## monoclinic Pd5P2 (C2/c)
r²SCAN results
elastic constant (C11): 227 GPa
elastic constant (C12): 119 GPa
elastic constant (C13): 122 GPa
elastic constant (C22): 192 GPa
elastic constant (C23): 159 GPa
elastic constant (C33): 176 GPa

## monoclinic CaYAuTe3 (P21/m)
r2SCAN+rVV10 results
bulk modulus: 43 GPa